DFT results

Al2VAsO8 in F-43m by TASK -> harmonic average of the effective mass of holes over crystal directions 1.643 m_e
Ba4Te3O in Pm-3m by r2SCAN -> harmonic average of the effective mass of holes over crystal directions 1.380 m_e
Ba2LaSbO6 in C2/m by SG4 (remark: doubtful) -> harmonic average of the effective mass of holes over crystal directions 9.121 m_e
Ta2BaK2O7 in I4/mmm by SCAN+rVV10 -> harmonic average of the effective mass of holes over crystal directions 1.653 m_e
BaLiSF in P4/nmm by HLE16 (remark: doubtful) -> harmonic average of the effective mass of holes over crystal directions 1.670 m_e
Sc3AlGeO8 in Cm by r2SCAN+rVV10 -> harmonic average of the effective mass of holes over crystal directions 2.003 m_e
AlScO3 in R-3c by MN15-L -> harmonic average of the effective mass of holes over crystal directions 0.910 m_e
MgSrAsCl in R3m by r2SCAN (remark: doubtful) -> harmonic average of the effective mass of holes over crystal directions 0.476 m_e